Calculated properties

formula, space group, system, theory, remark, result
Mo(110)/m-HfO2(010)/Mo(110) (+5.6 O/nm²), -, Hf atom (bonded to 6 O at 2.04 to 2.23 Å; 2.1 Å from the defect's centre; 3.2 Å into the monoclinic HfO2(010) from the electrode's outer plane) at an O vacancy (4.4 Å into the monoclinic HfO2(010) from the electrode's outer plane) in a stack, LAK ΔSCF on r2SCAN geometries, atoms' shifts narrowly missed their lab check; one small model of the interface; the shift's zero is unsure by a few tenths of an eV; the frozen core made Hf's shifts 21% too large in test molecules, core-level Hf 4f binding-energy shift (relative to the mean line 3 to 5.5 Å from the metal in the monoclinic HfO2(010) without the defect) -1.01 eV
(0001) surface of β-Si3N4 with NH2 and NH coverages of 6.0 and 6.0 nm⁻², -, "C atom (in C12H30HfN3; bonded to 2 H, N and C; one of 6 alike) of the adsorbed product of the step N-H* + Hf(NEt2)4 → N-Hf(NEt2)3* + HNEt2, coverage = 0.67/nm2", r2SCAN ΔSCF on r2SCAN+rVV10 geometries, not checked against measurements; the product may have lower forms, "core-level C 1s binding-energy shift (relative to C bonded to 2 H, N and C in gaseous Hf(NEt2)4, a mean over 8 such atoms) -1.26 eV; initial-state part of the C 1s shift (relative to C bonded to 2 H, N and C in gaseous Hf(NEt2)4, a mean over 8 such atoms) -0.46 eV; final-state (screening) part of the C 1s shift (relative to C bonded to 2 H, N and C in gaseous Hf(NEt2)4, a mean over 8 such atoms) -0.80 eV"
trigonal YOF, -, Pb(Y) center, hybrid DFT (HSE06), "spin-orbit coupling matters here, and is left out; the host's gap may be too narrow; this method missed its lab check", transition level above valence band (+1/-1) 2.34 eV; transition level below conduction band (+1/-1) 4.30 eV
Cl-doped 2H-MoSe2 (P63/mmc) with 2.08% of Se sites substituted (6.7×10²⁰ cm⁻³), -, "3D bulk layered phase, charge-neutral ordered dopants, undoped r2SCAN+rVV10 cell, 3m dopant site, no spin-orbit", r2SCAN on r2SCAN+rVV10 geometries, "not checked against measurements; another form is close in energy, and other methods may prefer it", shift of the valence band edge on doping (aligned at the host's cores) -0.022 eV; spectral weight kept by the valence band edge 99 %; share of the valence band edge on Cl 0.2 %; spin splitting of the valence band edge (minority minus majority) 0.021 eV
GaAs, -, "Si(As)–Va(Ga) center, total magnetization (μB): 0 for q = 0, 1 for q = -1", DFT (r2SCAN), it has rearranged away from the named sites; the same atoms are lower as another defect; one charge is never the lowest (negative U); one vibration describes it poorly; such values missed their lab check, "effective phonon energy (charge 0, along the 0/-1 configuration coordinate) 20 meV; Huang Rhys factor (charge -1, from the geometry of charge 0) 37; effective phonon energy (charge -1, along the 0/-1 configuration coordinate) 20 meV"
α-cristobalite SiO2(101) with 4.9 single silanols per nm², -, "reaction Zr-O-H* + ZrCl4 → Zr-O-ZrCl3* + HCl (next cycle's ligand exchange; following O-H* + ZrCl4 → O-ZrCl3* + HCl and then O-ZrCl3* + H2O → O-ZrCl2(OH)* + HCl and then O-ZrCl2(OH)* + H2O → O-ZrCl(OH)2* + HCl and then O-ZrCl(OH)2* + H2O → O-Zr(OH)3* + HCl; the grafted Zr is bonded to one O and one OH of the surface), 1.63 nm² cell", r2SCAN+rVV10, -, "highest occupied level of the slab (after the step, with any gaseous product gone, relative to vacuum) -7.96 eV; lowest unoccupied level of the slab (after the step, with any gaseous product gone, relative to vacuum) -3.04 eV; change in the cell's outward dipole (after the step, with any gaseous product gone, from the surface before the step) -0.76 e Å"
interstitial O near the SiO2 interfaces with the +c and −c polar faces of 4H-SiC (interface model 3), -, "Si-face (0001) 4H-SiC/a-SiO2 interface 1, 2.8 Å on the SiO2 side, bonded to 2 Si in the 0 state and to 2 Si in the -2 state", hybrid DFT (HSE06), one site in one model; this method missed its lab check, isotropic O-17 hyperfine coupling of the atom with the most spin (charge state -1) -42.4 MHz
a Si vacancy near the interface of Al2O3 on Si(001), -, "8.6 Å into the Si from interface 1, the upper (001) face of Si against Al2O3, at a site bonded to 4 Si", hybrid DFT (HSE06), one site in one model; a nearby site is lower; a lower state of another sort isn't counted; the defect moves or rebonds away from this site; this method missed its lab check, transition level above valence band of Si (0/-1) 0.66 eV; transition level below conduction band of Si (0/-1) 0.46 eV; transition level above valence band of amorphous Al2O3 (0/-1) 2.88 eV; transition level below conduction band of amorphous Al2O3 (0/-1) 2.56 eV
breaking of the Si–P bond of cluster SiF3–PH2 (model of phosphorus-doped Si) by HF2⁻ ions in water, -, "plus 3 explicit H2O, etchant conc. 1 M, proceeding associatively", PBE0-D3(BJ)/SMD//B3LYP-D4, "this method missed its lab check; in ωB97M-V/SMD it lies below a neighboring minimum, so is no barrier from that side", "Gibbs energy of the fourth transition state relative to the separated reactants (Si-P breaks, 25 °C) -86.5 kJ/mol"
the reaction Rh(CH2CHCH2)(CO)2* → Rh(CH2CHCH)(CO)2* + H* on Si-terminated MnP-type RhSi(011) (axes b < a < c) precovered with 12.6 H per nm², -, 1.58 nm² cell, harmonic transition-state theory on optB88-vdW//rev-vdW-DF2, "the same calculation in rev-vdW-DF2 missed its lab check on clean surfaces' barriers; the layer rearranges into a higher form than its reference, and a lower one may exist; may be too fast, as any rise to the separated fragments isn't counted", "log10 of the forward rate constant in s⁻¹ (200 °C) -5.7; log10 of the forward rate constant in s⁻¹ (300 °C) -2.2; log10 of the forward rate constant in s⁻¹ (400 °C) 0.2; log10 of the reaction probability per collision from the gas (300 °C, if the layer doesn't block it) -10.2"
BN, F-43m, "C on N's site next to C on N's site, charge +1, spin 1/2, about C2v symmetry, nucleus: B with 4 N at 1.54 to 1.56 Å, 3.83 Å from the atom with the most spin, mean of 2 alike", DD-PBE0 on HSE06 geometries, -, isotropic ¹¹B hyperfine coupling a 1.91 MHz; axial ¹¹B hyperfine coupling b (A∥ = a + 2b) 2.06 MHz; quadrupole coupling eQVzz/h of ¹¹B 0.10 MHz; net spin on the atom (in its Voronoi cell) 0.012 electrons
Os-doped 2H-WSe2 (P63/mmc) with 4.17% of W sites substituted (6.7×10²⁰ cm⁻³), -, "bulk layered crystal, periodic neutral dopants, undoped r2SCAN+rVV10 lattice, site symmetry mm2, no SOC", LAK on r2SCAN+rVV10 geometries, not checked against measurements, shift of the valence band edge on doping (aligned at the host's cores) -0.094 eV; spectral weight kept by the valence band edge 85 %; share of the valence band edge on Os 4.7 %; shift of the conduction band edge on doping (aligned at the host's cores) -0.061 eV; spectral weight kept by the conduction band edge 84 %; share of the conduction band edge on Os 7.6 %
RuSi, Pm-3m, "in uniaxial strain normal to (111), lateral lattice held", DFT-PBEsol, not checked against measurements; in r2SCAN an instability sets in before the peak, ideal strength in uniaxial strain (first peak of the true stress) 35.9 GPa; engineering tensile strain at the peak stress 48 %
amorphous InGaZnO_x (In/Ga/Zn molar ratio 2/1/3), -, "O atom (bonded to 1 In and 3 Zn; 3.30 Å from the defect) at interstitial H (charge -1; as a hydroxyl; nearest metals Zn at 2.5 Å, Zn at 2.6 Å, Zn at 2.6 Å, Ga at 2.7 Å and In at 2.7 Å)", DFT (r2SCAN), "such values missed their lab check; a learned potential made the glass; it may ionize in a larger cell; metals trap two of the electrons, and in HSE06 such forms are almost never as stable as charge +1; the sign means little, as η is near 1", quadrupole coupling C_Q of ¹⁷O -2.08 MHz; field-gradient asymmetry η 0.98
surface reaction SiH3Cl_ad → SiH2Cl_ad + H_ad on Si-terminated TaSi2(10-12) in the presence of 7.9 coadsorbed Br per nm², -, supercell area of 1.53 nm², harmonic transition-state theory on RPBE//rev-vdW-DF2, "the surface itself rearranges; an adsorbed state may be short-lived; the layer has a lower arrangement that the search missed; may include a further rebuilding of the surface; the reactant is unbound in this method, so this means little", log10 of the forward rate constant in s⁻¹ (200 °C) -8.9; log10 of the forward rate constant in s⁻¹ (300 °C) -5.6; log10 of the forward rate constant in s⁻¹ (400 °C) -3.2
(2×1) dimer reconstruction of silicon (100) bearing one chemisorbed hydrogen atom on each dimer atom, -, "reaction Si-H* + Y(MeCp)3 → Si-Y(MeCp)2* + MeCpH (ligand exchange on a hydrogen-ended surface), cell area 1.18 nm²", HSE06-D3(BJ)//r2SCAN+rVV10, "its k-points omit Γ, so the gap may be too wide", "calculated gap of the thin slab with its surface states (before the step) 2.12 eV; highest occupied level of the slab (before the step, relative to vacuum) -5.50 eV; lowest unoccupied level of the slab (before the step, relative to vacuum) -3.38 eV; calculated gap of the thin slab with its surface states (at the transition state) 2.10 eV; calculated gap of the thin slab with its surface states (after the step, with any gaseous product gone) 2.10 eV; highest occupied level of the slab (after the step, with any gaseous product gone, relative to vacuum) -4.57 eV"
baddeleyite-type HfO2, -, "W(Hf)–Va(Hf) center, charge -1, spin 1/2, about C1 symmetry, nucleus: O with 2 Hf at 2.11 to 2.22 Å, with the most spin", PBEsol on HSE06 geometries, this charge is never the stable one, isotropic ¹⁷O hyperfine coupling a -24.1 MHz; axial ¹⁷O hyperfine coupling b (A∥ = a + 2b) -106 MHz; quadrupole coupling eQVzz/h of ¹⁷O -12.0 MHz; net spin on the atom (in its Voronoi cell) 0.735 electrons
monoclinic ZrO2, -, "C(O)–Ta(Zr) center, charge 0, spin 1/2, on the O site with 4 Zr at a mean 2.21 Å, about C1 symmetry, nucleus: Ta with 6 O at 1.95 to 2.28 Å and 1 C at 2.04 Å, part of the defect, 2.04 Å from the atom with the most spin", hybrid DFT (HSE06), this charge is never the stable one, net spin on the atom (in its Voronoi cell) -0.010 electrons; net s spin on the atom (in its PAW sphere) -0.016 electrons; net d spin on the atom (in its PAW sphere) -0.013 electrons; net f spin on the atom (in its PAW sphere) 0.005 electrons
third transition state in the aqueous cleavage of the Ge-O bond of GeF3-OSi(OH)3 (a cluster model of a silicate of Ge) by water, -, "3 further explicit waters, in pure water, associative path; at this point: 2 H transfers", ωB97M-V/SMD//B3LYP-D4, -, Ge-O Wiberg bond order (bond to the leaving group) 0.44; intrinsic atomic orbital charge on the central Ge 1.82 e; intrinsic atomic orbital charge on the leaving O -0.90 e
non-crystalline Ga-Zn oxide of metal composition Ga:Zn = 5:1, -, "O atom (neighbours Ga at 1.87 Å (which has 5 O), Zn at 1.93 Å (4 O), Zn at 2.10 Å (4 O); 2.51 Å from the defect) at an O vacancy holding two H (charge +1; as two H on metals; the missing O was bonded to 2 Ga and 1 Zn; nearest metals Ga at 1.8 Å, Ga at 2.2 Å, Zn at 2.3 Å, Ga at 2.9 Å and Ga at 3.2 Å)", LAK on r2SCAN geometries, a learned potential made the glass; the structure isn't a minimum in HSE06; this form is never the stable one in HSE06, isotropic ¹⁷O hyperfine coupling -16.8 MHz; principal ¹⁷O hyperfine value (smallest in size) -5.2 MHz; principal ¹⁷O hyperfine value (middle in size) -5.3 MHz; principal ¹⁷O hyperfine value (largest in size) -40.0 MHz
CdTe, "F-43m, #216", under hydrostatic tension, DFT-PBEsol, past the first instability in r2SCAN, hydrostatic tensile stress (at 12% mean linear strain) 6.17 GPa; hydrostatic tensile stress (at 14% mean linear strain) 6.26 GPa; hydrostatic tensile stress (at 16% mean linear strain) 6.22 GPa; hydrostatic tensile stress (at 18% mean linear strain) 6.10 GPa
HfSiO4, I41/amd, "Al on Si's site next to F on O's site, charge +1, spin 1/2, about C1 symmetry, nucleus: O with 1 Si at 1.63 Å and 2 Hf at 2.11 to 2.31 Å, 2.76 Å from the atom with the most spin", hybrid DFT (HSE06), -, net p spin on the atom (in its PAW sphere) 0.031 electrons
defect complex of an oxygen vacancy and an added hydrogen atom near the a-HfO2/a-Al2O3 heterointerface, -, "a-Al2O3 side of interface 1, d = 0.9 Å", DFT (r2SCAN), one site in one model; a metastable level in HSE06; the glass itself may hold the carrier; includes a wider rearrangement of the stack; the same calculation in HSE06 missed its lab check, transition level above valence band of amorphous HfO2 (0/-1) 3.69 eV
TiAl3, "I4/mmm, #139", "I at a vacancy trap on the Al sublattice, most stable Al vacancy site, I with 4 Ti and 8 Al neighbors", r2SCAN+rVV10 on rescaled r2SCAN geometries, "not checked against measurements; the lowest interstitial has a host atom off its site, which may take a high barrier to reach; a lower, broken-up form of the interstitial isn't counted; includes the vacancy's move to another kind of site", "binding energy of interstitial I to the vacancy (positive if they attract, without zero-point energy) 5.54 eV; binding energy of interstitial I to the vacancy (positive if they attract, with zero-point energy from r2SCAN) 5.54 eV"
non-crystalline In-Zn oxide of metal composition In:Zn = 5:1, -, "O atom (bonded to 3 In and 1 Zn; 3.14 Å from the defect) at an O vacancy with one H 4.1 Å away (charge +1; as H on metal; the missing O was bonded to 4 In; the metals nearest to the vacant site are In at 2.2 Å, In at 2.3 Å, In at 2.5 Å, In at 2.7 Å and Zn at 2.9 Å)", HSE06 on r2SCAN geometries, such values missed their lab check; a learned potential made the glass, quadrupole coupling C_Q of ¹⁷O 2.58 MHz
bare Ir(111), -, "I atom (bonded to Ti, and to 2 Ir of the surface; one of 2 alike) of intact adsorbed TiI4, coverage 0.98 per nm²", r2SCAN ΔSCF on r2SCAN+rVV10 geometries, "its lab check passed, but had no case like this; partly dissociated, with a bond stretched by over 18%; at best metastable, as a reacted form is lower", "core-level I 3d5/2 binding energy (from the Fermi level, calibrated to one measured line) 619.66 eV"
LiNbO3-type LiTaO3, -, Sc(Ta) center, G0W0@r2SCAN + r2SCAN relaxation energies, less sure for a partly filled d or f shell; the host's gap is unsure; not converged with the cell's size; not checked against measurements, transition level above valence band (+2/+1) 1.46 eV
Re, "P63/mmc, #194", "Sb diffusion by exchange with a vacancy, replacing rhenium, with a rhenium-site vacancy as its partner", optB86b-vdW on r2SCAN geometries, the same calculation in r2SCAN missed its lab check on differences between solutes, activation energy of diffusion with equilibrium vacancies 4.73 eV; activation energy of diffusion at a fixed vacancy concentration 1.39 eV
cyclo[C(CH3)CH2CH2CH2CH2]* → cyclo[C(CH3)CH2CH2CH2CH]* + H* step on D0₂₃-ZrAl3(110) (Al termination), -, -, optB88-vdW//rev-vdW-DF2, the same calculation in rev-vdW-DF2 missed its lab check, activation barrier from the adsorbed reactant 1.14 eV
gas-phase dissociative electron attachment e⁻ + Cr(CO)5(NCMe) → Cr(CO)4(NCMe)⁻ (rearranged) + CO, -, NCMe: acetonitrile, B2GP-PLYP-D3(BJ)//ωB97X-D3(BJ), not checked against measurements; the double hybrid and the other functionals disagree; spin-contaminated, thermochemical threshold energy at 0 K 0.97 eV
outward diffusion of O at the Ru(0001) surface, -, "the most weakly bound atom of an adsorbed layer of 10.5 O atoms/nm² (6 per cell), with the others left on the surface, from its most stable site 2.15 to 4.3 Å deep to that up to 2.15 Å deep", rev-vdW-DF2 + harmonic transition-state theory, not checked against measurements, log10 of the rate constant in s⁻¹ (200 °C) -0.3; log10 of the rate constant in s⁻¹ (300 °C) 2.1; log10 of the rate constant in s⁻¹ (400 °C) 3.8
perovskite CaTiO3 supercell of 8 formula units with 1 Ca replaced by Bi and another 1 by Li, -, "most stable configuration found, fully relaxed, Pm symmetry, pseudocubic a ≤ b ≤ c, clamped single-domain values at 0 K", r2SCAN+rVV10 with PBEsol's Born charges and ε∞, "this method missed its lab check; the perovskite cell's tilts and polarity may come from its cation order; the cell is polar, so this may be a frozen ferroelectric's response; r2SCAN+rVV10 overestimates undoped CaTiO3's permittivity", permittivity between fields of ±1 MV/cm (along a) 147; polarization induced by 1 MV/cm (along a) 12.96 μC/cm²; energy density stored at 1 MV/cm (along a) 5.91 J/cm³